Formula; Space group; Functional; Remark; Mixing energy relative to NaGaTe2 and KGaTe2 in the R-3m structure [meV atom⁻¹]
KNa2Ga3Te6; C2/m; PBEsol; doubtful: the cell and its end members may not have kept one structure; 6.118
K2NaGa3Te6; C2/m; r2SCAN; doubtful: the cell and its end members may not have kept one structure; 6.091